When the reactant adduct in the vapor-phase protolysis step MoOCl₃ + H₂O₂ → MoO(OOH)Cl₂ + HCl (doublet) is calculated with ωB97M-V//ωB97X-D3(BJ) (remark: not checked against measurements), the enthalpy relative to the separated reactants at 298 K is -84.9 kJ/mol.
We ran PBE0-D3(BJ)//ωB97X-D3(BJ) on the reactant adduct in the vapor-phase protolysis step WBr₅ + CH₃OH → W(CH₃O)Br₄ + HBr (doublet) (remark: not checked against measurements; strong spin-orbit coupling is left out) and found that its enthalpy relative to the separated reactants at 298 K is -68.3 kJ/mol.
When the encounter complex for gas-phase conversion of WHCl₅ and BH₃ into WH₂Cl₄ and BH₂Cl by ligand exchange (singlet) is calculated with r2SCAN-D4//ωB97X-D3(BJ) (remark: not checked against measurements), the enthalpy relative to the separated reactants at 298 K is -42.9 kJ/mol.
We ran r2SCAN-D4//ωB97X-D3(BJ) on the reactant adduct in the vapor-phase protolysis step In(CH₃O)(CH₃)₂ + CH₃OH → In(CH₃O)₂(CH₃) + CH₄ (singlet) (remark: not checked against measurements) and found that its enthalpy relative to the separated reactants at 298 K is -69.5 kJ/mol.
When the reactant complex of the gas-phase insertion YCl3 + SiF2 → Y(SiClF2)Cl2 (singlet) is calculated with r2SCAN-D4//ωB97X-D3(BJ) (remark: not checked against measurements), the enthalpy relative to the separated reactants at 298 K is -115.8 kJ/mol.
We ran PW6B95-D3(BJ)//ωB97X-D3(BJ) on the reactant complex of the gas-phase ligand exchange Rh(EtCp)(chd) + AlCl3 → Rh(chd)Cl + Al(EtCp)Cl2 (singlet; chd: 1,3-cyclohexadiene) (remark: not checked against measurements) and found that its enthalpy relative to the separated reactants at 298 K is -86.9 kJ/mol.
We ran PBE0-D3(BJ)//ωB97X-D3(BJ) on the reactant adduct in the vapor-phase protolysis step Al(CH₃)(NH₂)₂ + NH₃ → Al(NH₂)₃ + CH₄ (singlet) (remark: not checked against measurements) and found that its enthalpy relative to the separated reactants at 298 K is -79.2 kJ/mol.
We ran PW6B95-D3(BJ)//ωB97X-D3(BJ) on the product complex of the gas-phase protolysis Mo((CH3)3CN)2(N(CH3)2)2 + HCOOH → Mo((CH3)3CN)2(N(CH3)2)(HCOO) + HN(CH3)2 (singlet) (remark: not checked against measurements) and found that its enthalpy relative to the separated reactants at 298 K is -96.9 kJ/mol.
When the reactant complex of the gas-phase abstraction Ta((CH3)3CN)(N(CH3)2)3 + OH → Ta(CH3C(CH2)(CH3)N)(N(CH3)2)3 + H2O (doublet) is calculated with ωB97M-V//ωB97X-D3(BJ) (remark: not checked against measurements), the enthalpy relative to the separated reactants at 298 K is -209.0 kJ/mol.
When the GaF₃···(CH₃)₂NNH₂ reactant complex on the gas-phase protonolysis pathway to Ga(CH₃N(CH₃)NH)F₂ + HF (singlet) is calculated with r2SCAN-D4//ωB97X-D3(BJ) (remark: not checked against measurements), the enthalpy relative to the separated reactants at 298 K is -184.0 kJ/mol.
We ran r2SCAN-D4//ωB97X-D3(BJ) on the product complex for the gas-phase ligand-exchange reaction IrH₃F₃ + AlH₃ → IrH₄F₂ + AlH₂F (quartet) (remark: not checked against measurements; a species has a lower, rearranged form; strong spin-orbit coupling is left out; a species is a high-lying quartet, not what would really form) and found that its enthalpy relative to the separated reactants at 298 K is -422.2 kJ/mol.
When the product complex of the gas-phase abstraction Ru(cod)(CO)3 + O → Ru(cyclo[CH2CH2CHCHCH2CHCHCH])(CO)3 + OH (triplet; cod: 1,5-cyclooctadiene) is calculated with PBE0-D3(BJ)//ωB97X-D3(BJ) (remark: not checked against measurements), the enthalpy relative to the separated reactants at 298 K is -205.9 kJ/mol.